Q: What does a mean-field microkinetic model on rev-vdW-DF2 (worse than guessing on published processes) give for thermal ALD of Cu on Cu(111) from Cu(P(CH3)3)Cp, then chd (doses: 10 Pa for 2 s then 100 Pa for 10 s, with 5 s purges, chd: 1,3-cyclohexadiene) (remark: this model missed its lab check; the precursor already loosens a ligand as it lands; the model has no sink for the precursor's carbon, so any that stays limits growth; self-limited growth)?
A: The net growth per cycle of copper at a deposition temperature of 400 °C is 4.3 atoms/nm².